Calculated properties

According to mBEEF, orthorhombic RbAuS₂ (Cmcm, orthorhombic) (remark: doubtful: it includes the strain energy of another functional's geometry) has an energy of formation of -0.75 eV per atom.